Calculated properties

Formula, System, Functional, Remark, ⁷¹Ga quadrupolar coupling constant C_Q [MHz]
amorphous Ga-Zn oxide (Ga:Zn = 2:1), "Ga atom (bonded to 4 O at 1.83 to 1.86 Å), defect-free, quenched sample 5", HSE06 on r2SCAN geometries, such values missed their lab check; a learned potential made the glass, -7.9